Simulation summary

formula; space group; case; theory; remark; result
BaNi3V2O8(OH)2; R-3m; -; r2SCAN+U; -; "ρ 4.60 g/cm³; energy above the convex hull of competing phases -14 meV/atom"
trigonal GaGeO3; P-31m; temperature: 300, mass of: Ga, mass: 300.0; Boltzmann equation in the hybrid HSE06, with Ga's mass set to 300; -; "proportion of lattice thermal conductivity due to interband phonon tunnelling at 300 K (Boltzmann transport, HSE06, modified mass for one element) 1.44 %; proportion of heat-carrying phonon scattering due to 4-phonon interactions at 300 K (Peierls-Boltzmann equation, HSE06 hybrid functional, one element assigned a different mass) 4.1 %; 50% heat accumulation mean free path Λ50 at 300 K from the Boltzmann transport equation (HSE06, mass substitution on one element) 460.4 nm; a-axis phonon thermal conductivity κph at T = 300 K from HSE06 Boltzmann transport with one element's mass artificially changed 21.69 W/m·K; b-axis lattice thermal conductivity κ_lat at 300 K with mass substitution on one element (HSE06, phonon BTE) 21.69 W/m·K; lattice thermal conductivity along the c axis at 300 K (BTE, HSE06) with the atomic mass of one element altered 15.93 W/m·K"
monoclinic BiSrO3; P21/c; (10-1) surface plane; DFT (r2SCAN); -; surface energy σ 0.73 J/m²
orthorhombic NbI2Cl2; Immm; -; HSE06+D3; -; volume per atom 28.7 Å^3/atom
rhombohedral Hg2GeF6; R3m; -; r2SCAN+rVV10; -; net spin moment 0.00 μ_B/atom
orthorhombic Hg2MgO3; Cmc21; (101) surface plane; DFT (r2SCAN); -; surface energy σ 0.61 J/m²
orthorhombic Ce4N3F; Cmmm; -; DFT (r2SCAN); -; formation energy per atom -2.00 eV per atom
MgZnO2; P3m1; temperature: 300, mass of: Mg, mass: 65.4; Boltzmann equation in r2SCAN, with Mg's mass set to 65.4; -; "relative coherence contribution to the lattice thermal conductivity at 300 K (BTE, r2SCAN, one element's mass changed) 0.18 %; four-phonon contribution to the total scattering rate of heat-carrying phonons at 300 K with one element's mass modified (BTE, r2SCAN) 7.9 %; κ-weighted median phonon MFP at 300 K with mass substitution on one element (Boltzmann transport, r2SCAN meta-GGA) 106.2 nm; BTE-calculated LTC along the a axis at 300 K using r2SCAN with one element assigned a different mass 50.77 W/m·K; b-axis lattice thermal conductivity at 300 K (BTE, r2SCAN) with the atomic mass of one element changed 50.77 W/m·K; phonon thermal conductivity in the c direction at 300 K from the BTE with r2SCAN force constants and one element assigned a different mass 46.64 W/m·K"
Mn7(PO4)6; P-1; -; r2SCAN+U; without scattering by spins; "r2SCAN+U phonon thermal conductivity in the a direction at 300 K from Boltzmann transport theory 1.70 W/m·K; κ_lat,b (300 K, BTE, r²SCAN+U) 1.14 W/m·K; phonon thermal conductivity in the c direction at 300 K from the BTE with r2SCAN+U force constants 1.28 W/m·K; phonon thermal conductivity κph in the direction where it is highest, from the Boltzmann equation with r2SCAN+U at 300 K 1.72 W/m·K; directionally averaged isotopically pure lattice thermal conductivity κ_lat at 300 K from the Boltzmann transport equation with r²SCAN+U 1.32 W/m·K"
tetragonal Rh5Mg6; I4/mmm; -; DFT (r2SCAN); -; formation energy per atom -0.46 eV per atom
tetragonal Sn2TiO4; P42/mbc; -; HSE06, with a core hole and no reference; -; mean EB(O 1s) from core-hole HSE06 528.45 eV
Tb2PtAl4Ge2; I4/mmm; -; phonons alone in r2SCAN, at 300 K; -; r2SCAN electron mean free path at 300 K 6.8 nm
monoclinic Ru2O5; C2/c; -; r2SCAN, with independent particles; -; "Im(ñ) of the film at 248 nm 1.32; Re(ñ) of the film at 248 nm 2.05"
tetragonal Ga4CdSb4S; I-4; -; DFT (r2SCAN); -; formation energy per atom -0.24 eV per atom
orthorhombic WNbTa2S8; Imm2; -; DFT (r2SCAN); -; "smallest principal value of ħω_p 0.46 eV; ratio of the second-largest to the largest principal plasma energy 0.88; total solar absorptance of a smooth, flat surface 69 %; visible light transmittance of a film 10 nm thick 64 %; LSPR quality factor −ε′/ε″ (λ = 633 nm) 0.00; reflectance R at λ = 633 nm 26 %"
orthorhombic Cd2RhTh; Cmcm; (170) surface plane; DFT (r2SCAN); -; WF 3.57 eV
monoclinic RuMg2Si2; C2/m; -; DFT (r2SCAN); -; "London magnetic penetration depth of the defect-free crystal (r2SCAN plus any SOC correction) 64 nm; ξ0 (clean limit, r2SCAN + any SOC correction) 2154 nm; r2SCAN λ⟨ω²⟩ with spin-orbit correction where applied 283 meV²; logarithmic average phonon frequency ω_log in r2SCAN, including any spin-orbit correction 22.2 meV"
Zr2TiO6; Pbcn; -; DFT (r2SCAN); -; total (electronic + ionic) dielectric constant 43.0
tetragonal Bi3Y4Te; I4/mmm; -; r2SCAN+rVV10; -; "product of bulk resistivity and electron mean free path 31.7 10⁻¹⁶ Ω m²; best-axis resistivity scaling figure of merit ρ0 × λ 30.5 10⁻¹⁶ Ω m²; worst-axis ρλ product 34.6 10⁻¹⁶ Ω m²; transport spin polarization (negative if minority spins dominate) 0.00 %"
monoclinic CdMg2Te3; Cc; -; r2SCAN+rVV10; -; "lattice thermal conductivity κa at 300 K from r2SCAN BTE calculations 4.65 W/m·K; b-axis lattice thermal conductivity at 300 K from the Boltzmann transport equation with r2SCAN 4.32 W/m·K; lattice thermal conductivity κL in the c direction at 300 K from the phonon BTE with the r2SCAN functional 4.68 W/m·K; Λ at κ_cum/κL = 0.5 (r2SCAN phonon BTE, 300 K) 156.3 nm; Tr(κL)/3 of the isotopically pure material at 300 K (BTE, r2SCAN functional) 4.58 W/m·K; τ_4ph⁻¹/τ_tot⁻¹ for heat-carrying modes (r2SCAN-BTE, T = 300 K) 18.0 %"
orthorhombic Y2Se2S; Immm; -; Boltzmann equation in r2SCAN; -; "relative coherence contribution to the lattice thermal conductivity at 300 K (BTE, r2SCAN) 1.79 %; anisotropy factor κ_lat(max)/κ_lat(min) at T = 300 K from the BTE with the r2SCAN meta-GGA 2.32; lattice thermal conductivity along the least conductive direction at 300 K (BTE, r2SCAN) 4.32 W/m·K; r2SCAN Boltzmann-equation mean phonon linewidth relative to frequency at 300 K 1.32 %; Tr(κL)/3 at 300 K from DFT (r2SCAN) and the Boltzmann transport equation 7.59 W/m·K"
orthorhombic Sc7Ge2Te2; Imm2; -; PBEsol, at 300 K with vibrations; -; V(300 K) from PBEsol including phonons 21.91 Å^3/atom
Y3Pt4Ge6; P21/m; -; DFT (r2SCAN); -; "spectral width of the hyperbolic region 0.00 eV; CIELAB chroma C*ab 2; L* 73; colour coordinate a* 2; colour coordinate b* 0.0; smallest principal value of ħω_p 2.54 eV"
trigonal Sc3SeS2; P-3m1; -; DFT (r2SCAN); -; "optical transmission window width above the lowest-energy plasmon 0.56 eV; spectral width of the hyperbolic region 0.00 eV; CIELAB chroma C*ab 57; L* 82.6; colour coordinate a* -7; colour coordinate b* 57"
rhombohedral SnInTe2; R-3m; (10-14) surface plane; r2SCAN+rVV10; -; WF 4.45 eV
SrRh12B6; R-3m; (02-21) surface; DFT (r2SCAN); -; surface energy σ 1.99 J/m²
trigonal Ga3AuY2; P3m1; -; DFT (r2SCAN); -; "ρ 7.79 g/cm³; energy above the convex hull of competing phases 29 meV/atom; energy of cohesion 4.18 eV per atom; electronic density of states at the Fermi level N(EF) 0.20 per eV per atom"
tetragonal VCrO5; P4/n; -; r2SCAN+U+rVV10; -; formation energy per atom -1.95 eV per atom
monoclinic Hf8ON2; C2/m; (100) surface plane; DFT (r2SCAN); -; surface energy σ 2.12 J/m²
Sc5NCl8; C2/m; -; DFT (r2SCAN); -; volume per atom 20.7 Å^3/atom
CaPdBN; P4/nmm; -; DFT (r2SCAN); -; ρph(300 K) along the best-conducting direction (r2SCAN, SOC-corrected where applicable) 97.09 micro-ohm cm
orthorhombic Y5Si3N9; Cmce; -; hybrid DFT (HSE06); -; "calculated minimum direct energy gap 3.06 eV; calculated band gap including spin-orbit coupling 3.03 eV; ρ 5.10 g/cm³; energy above the convex hull of competing phases 80 meV/atom"